First-principles data

Q: What does DD-PBE0 give for O vacancy in a-InGaZnO$_{4}$ (averaged over sites) (remark: a learned potential made the glass; not checked against measurements)?
A: The lowest one-hop vacancy diffusion barrier, q = +2 is 0.67 eV.

Q: What does r2SCAN ΔSCF on HSE06 geometries give for a Ga atom (bonded to 3 N at 1.86 to 1.87 Å; 2.4 Å from the defect's centre; 1.7 Å into the GaN from the interface at the N face (000-1) of GaN) at an N vacancy (charge +3; 0.9 Å into the GaN from the interface at the N face (000-1) of GaN) in a stack of pseudomorphic Al0.25Ga0.75N on GaN(0001) (remark: atoms' shifts narrowly missed their lab check; one small model of the interface; the alloy is an ordered stand-in)?
A: The ΔE$_{B}$(Ga 2p) with respect to the mean E$_{B}$ inside the GaN without the defect is 1.72 eV.

Task: estimate the r2SCAN+rVV10 result for a substrate-free Hf$_{0.5}$Zr$_{0.5}$O$_{2}$ film with a thickness of 8 cation layers, cut parallel to the (110) plane of the polar Pca21 crystal (c as the polar axis, Hf layers alternating with Zr layers, each surface carrying 1 adsorbed HF per 37 Å²) (remark: not checked against measurements).
Answer: average cation Bader charge in cation layer 1 from the surface (averaged over both surfaces) 2.66 e, average cation Bader charge in cation layer 2 from the surface (averaged over both surfaces) 2.67 e, average cation Bader charge in cation layer 3 from the surface (averaged over both surfaces) 2.67 e and average cation Bader charge in cation layer 4 from the surface (averaged over both surfaces) 2.67 e

Task: estimate the DFT (r2SCAN) result for the Ar interstitial in zircon (ZrSiO$_{4}$) (remark: this charge state isn't settled).
Answer: Bader charge of the Ar atom in charge state -1 -0.12 e and Bader charge of the Ar atom in charge state -2 -0.05 e

Q: What does r2SCAN+rVV10 on rescaled rev-vdW-DF2 geometries give for inward hopping of H at the Si termination of CoSi$_{2}$(111) (most weakly bound atom of a 10.1 atoms/nm² H adlayer (5 per cell), the rest remaining adsorbed, from its most stable subsurface site within 2.58 Å of the surface to its most stable site at a depth of 2.58–5.16 Å) (remark: not checked against measurements; the thin clean slab is slightly more stable with its upper planes slid)?
A: The energy barrier for the entire pathway, neglecting zero-point vibrational energy is 0.21 eV.

Q: What does r2SCAN+rVV10 + transition-state theory with a kT/h prefactor give for a near-interface Si dangling bond with three O neighbours in SiO$_{2}$/Si(001) (model 2) (2.6 Å into the amorphous SiO2 from interface 1, total charge 0, reaction: Si-H + HCl → Si-Cl + H2) (remark: one path at one site in one model; not checked against measurements)?
A: The log10 of the forward rate constant (s⁻¹) from the ZPE-corrected barrier at 125 °C is -11.0, the log10 of the forward rate constant (s⁻¹) from the ZPE-corrected barrier at 400 °C is -1.0, the log10 k$_{r}$ (s⁻¹, ZPE-corrected, T = 125 °C) is -17.7 and the log10 k$_{r}$ (s⁻¹, ZPE-corrected, T = 400 °C) is -4.9.

Task: estimate the PBE0-D3(BJ) result for the gas-phase reaction CuCl(PH3) → CuCl + PH3 (remark: this method missed its lab check).
Answer: bond dissociation energy at 298 K (as an enthalpy) 171.7 kJ mol⁻¹ and reaction entropy change at 298 K, 1 bar 140 J/(mol K)

Task: estimate the r2SCAN+rVV10 result for rock salt AlN with O on 12.5% of the anion sites and compensating vacancies on 4.17% of the cation sites (stress-free, Al46N42O6 cell).
Answer: average Bader charge of Al 2.55 e, average Bader charge of N -2.54 e and average Bader charge of O -1.77 e

Task: estimate the RPBE on r2SCAN geometries result for the coherent twin boundary on (112) in Ta (Im-3m) (after sliding sideways from the ideal structure, under 3% tensile strain along the plane's normal, counting the work against that constant stress) (remark: not checked against measurements).
Answer: planar fault energy 203 mJ/m²

Q: What does HISS give for the +2 charge state of the peroxide created when holes self-trap in amorphous 1:2:1 In-Ga-Zn oxide (within a few angstroms of a valence-band-edge oxygen atom, originally with one gallium neighbor at 1.88 Å and zinc neighbors at 1.95, 2.00 and 2.08 Å) (remark: a learned potential made the glass; not checked against measurements, and a related check on crystals missed; one site in one model)?
A: The transition level (2+/0) below E$_{c}$ is 2.01 eV and the transition level (2+/0) above E$_{v}$ is 1.57 eV.

Task: estimate the r2SCAN+rVV10//rev-vdW-DF2 result for the elementary step cyclo[C(CCH)CHCHCHCHCH]* + O* -> cyclo[C(CCH)CCHCHCHCH]* + OH* on the Mo(110) surface (remark: the same calculation in rev-vdW-DF2 missed its lab check).
Answer: E$_{act}$ vs. separately adsorbed reactants 1.83 eV

Q: What does r2SCAN-D4//ωB97X-D3(BJ) give for gaseous HfCl2(OH)2 (name: dichlorodihydroxohafnium) (remark: not checked against measurements)?
A: The first vertical ionization energy is 10.64 eV, the IP_ad is 10.48 eV, the adiabatic electron affinity (EA_a) is 0.26 eV and the vertical detachment energy (VDE) of the anion is 2.17 eV.

Task: estimate the RPBE ΔSCF on r2SCAN+rVV10 geometries result for an Al atom (bonded to 2 C, and to 2 Ni of the surface) of intact adsorbed AlHMe2 on pristine NiAl(110) (adsorption density 1.08 nm⁻²) (remark: its lab check passed, but had no case like this; partly dissociated, with a bond stretched by over 18%; its calibration, in a metal, may not carry over).
Answer: Al 2p3/2 binding energy (referenced to the Fermi level, calibrated to one measured line) 72.31 eV

Task: estimate the ωB97M-V//ωB97X-D3(BJ) result for the dissociation of Ge(SiH$_{3}$)$_{3}$⁺ into Ge(SiH$_{3}$)$_{2}$ and SiH$_{3}$⁺ in the gas phase (remark: not checked against measurements).
Answer: dissociation energy (T = 0 K) 3.26 eV

Task: estimate the LAK on r2SCAN geometries result for an In atom (neighbours O at 2.05, 2.14, 2.14 and 2.29 Å; nearest metal Ga at 3.18 Å; 1.88 Å from the defect) with the most spin in its sphere at an O vacancy (charge +1; the missing O was bonded to 3 In; nearest metals In at 1.9 Å, In at 2.2 Å, In at 2.3 Å, Ga at 3.0 Å and Zn at 3.1 Å) in amorphous indium gallium zinc oxide with an atomic ratio of In:Ga:Zn = 4:2:3 (remark: a learned potential made the glass; it may ionize in a larger cell; this form is never the stable one in HSE06).
Answer: integrated s spin density within the atom's PAW sphere 0.076 electrons, p spin population ρ$_{p}$ inside the atom's PAW sphere 0.069 electrons and d-projected spin population within the atomic PAW sphere 0.006 electrons

Task: estimate the B2GP-PLYP-D3(BJ)//ωB97X-D3(BJ) result for gaseous Ru(dmbd)⁻ (doublet, anion of: (2,3-dimethylbutadiene)ruthenium).
Answer: electronic spin-state splitting E$_{quartet}$ − E$_{doublet}$ 0.60 eV